Computed values

RbSmP4O12 in C2/c by r2SCAN shifted to the HSE06 gap => zero-frequency electronic refractive index 1.60, high-frequency relative permittivity 2.58, n(589 nm) 1.62, static electronic birefringence 0.026, birefringence at 589 nm 0.027, Abbe no. 79
Ti3SnO8 in P2 by r2SCAN shifted to the HSE06 gap => zero-frequency electronic refractive index 2.28, high-frequency relative permittivity 5.20, n(589 nm) 2.36, static electronic birefringence 0.121, birefringence at 589 nm 0.145, Abbe no. 21
Ca3P2F in C2/c by r2SCAN shifted to the HSE06 gap => zero-frequency electronic refractive index 2.46, high-frequency relative permittivity 6.04, n(589 nm) 2.75, static electronic birefringence 0.197, birefringence at 589 nm 0.316, direct optical absorption onset E_onset at 1 μm⁻¹ 2.24 eV
C12H19N5O2 in P-1 by r2SCAN+rVV10 shifted to the HSE06 gap => zero-frequency electronic refractive index 1.76, high-frequency relative permittivity 3.08, n(589 nm) 1.81, static electronic birefringence 0.318, birefringence at 589 nm 0.392, Abbe no. 17